## Sr₂YAgSe₄ (#10)
r2SCAN results
smallest first-neighbour distance of yttrium: 2.883 Å
longest Y bond length in the first coordination shell: 2.915 Å